Task: estimate the r²SCAN result for NbMoRh6 (P4/mmm, #123).
Answer: nearest-neighbour spacing d(Rh–Rh) 2.68 Å, shortest Mo–Rh bond length 2.70 Å and shortest Nb–Rh bond length 2.72 Å

Q: What does r²SCAN give for DyRhIn (P-62m, #189)?
A: The shortest Rh–In bond length is 2.73 Å and the shortest Dy–Rh bond length is 2.99 Å.

Q: What does r²SCAN give for ScHf2As3 (C2/m)?
A: The shortest Hf–As bond length is 2.70 Å and the shortest Sc–As bond length is 2.72 Å.

Task: estimate the r²SCAN result for Er2Pd2In (P4/mbm, #127).
Answer: nearest-neighbour spacing d(Pd–Pd) 2.78 Å, shortest Er–Pd bond length 2.81 Å and shortest Pd–In bond length 3.02 Å

Q: What does r²SCAN give for CaZnSi3O8 (P-1, #2)?
A: The shortest Si–O bond length is 1.59 Å, the shortest Zn–O bond length is 1.90 Å and the shortest Ca–O bond length is 2.32 Å.

Task: estimate the r²SCAN+rVV10 result for PuBr4 (C2/m, #12).
Answer: shortest Pu–Br bond length 2.64 Å

Task: estimate the r²SCAN result for SnNb3Se6 (P63/mcm, #193).
Answer: shortest Nb–Se bond length 2.60 Å and shortest Sn–Se bond length 2.94 Å

Q: What does r²SCAN give for Ca2HfPt4Ga3 (P-4m2, #115)?
A: The shortest Pt–Ga bond length is 2.50 Å, the shortest Hf–Pt bond length is 2.65 Å and the shortest Ca–Ga bond length is 3.17 Å.

Q: What does r²SCAN give for SrSeF (Immm, #71)?
A: The nearest-neighbour spacing d(Se–Se) is 2.36 Å and the shortest Sr–F bond length is 2.46 Å.

Q: What does r²SCAN give for Ti5Sb (Cmmm, #65)?
A: The shortest Ti–Sb bond length is 2.85 Å and the nearest-neighbour spacing d(Ti–Ti) is 2.85 Å.

Task: estimate the r²SCAN result for ScMn4As2 (P42/mnm, #136).
Answer: shortest Mn–As bond length 2.46 Å and shortest Sc–As bond length 2.86 Å

Task: estimate the r²SCAN result for ScHf3C2Se2 (P3m1, #156).
Answer: shortest Hf–C bond length 2.29 Å, shortest Sc–C bond length 2.35 Å and shortest Hf–Se bond length 2.74 Å

Q: What does r²SCAN+rVV10 give for Ra2SbI (R-3m, #166)?
A: The shortest Ra–Sb bond length is 3.52 Å and the shortest Ra–I bond length is 3.82 Å.

Task: estimate the r²SCAN result for Rh4Al (I4/m, #87).
Answer: shortest Rh–Al bond length 2.66 Å

Q: What does r²SCAN give for Na3Np3GeS8 (R-3m)?
A: The shortest Ge–S bond length is 2.70 Å, the shortest Np–S bond length is 2.73 Å and the shortest Na–S bond length is 2.90 Å.

Task: estimate the r²SCAN+rVV10 result for Ba2CaInTe5 (Cmc21).
Answer: shortest In–Te bond length 2.74 Å, shortest Ca–Te bond length 3.09 Å and shortest Ba–Te bond length 3.44 Å

Task: estimate the r²SCAN result for ScTaPd6 (P4/mmm, #123).
Answer: nearest-neighbour spacing d(Pd–Pd) 2.75 Å, shortest Ta–Pd bond length 2.75 Å and shortest Sc–Pd bond length 2.79 Å

Q: What does r²SCAN+rVV10 give for C12H16N2O4 (P-1, #2)?
A: The shortest H–N bond length is 1.02 Å, the shortest C–H bond length is 1.08 Å, the shortest O–N bond length is 1.24 Å, the shortest C–N bond length is 1.35 Å and the shortest C–O bond length is 1.37 Å.

Q: What does r²SCAN give for NdNi2B2C (I4/mmm, #139)?
A: The shortest B–C bond length is 1.50 Å, the shortest Ni–B bond length is 2.09 Å and the shortest Nd–C bond length is 2.60 Å.

Q: What does r²SCAN give for Ti4Nb2Sn3C3 (C2/c, #15)?
A: The shortest Ti–C bond length is 2.13 Å, the shortest Nb–C bond length is 2.15 Å and the shortest Ti–Sn bond length is 2.95 Å.

Q: What does r²SCAN give for La2Pd4GeSi3 (P-4m2, #115)?
A: The shortest Pd–Si bond length is 2.46 Å, the shortest Pd–Ge bond length is 2.51 Å and the shortest La–Ge bond length is 3.26 Å.

Task: estimate the r²SCAN+rVV10 result for C2H5Cu2N5O5S (P21/c).
Answer: shortest O–H bond length 0.99 Å, shortest N–H bond length 1.01 Å, shortest C–N bond length 1.31 Å, shortest O–S bond length 1.47 Å, shortest Cu–N bond length 1.93 Å and shortest Cu–O bond length 1.94 Å

Q: What does r²SCAN give for Ni8Rh2Ge (C2/m, #12)?
A: The nearest-neighbour spacing d(Ni–Ni) is 2.48 Å, the shortest Ni–Rh bond length is 2.48 Å and the shortest Ni–Ge bond length is 2.49 Å.

Q: What does r²SCAN give for ScTa2C2 (C2/c, #15)?
A: The shortest Ta–C bond length is 2.09 Å and the shortest Sc–C bond length is 2.27 Å.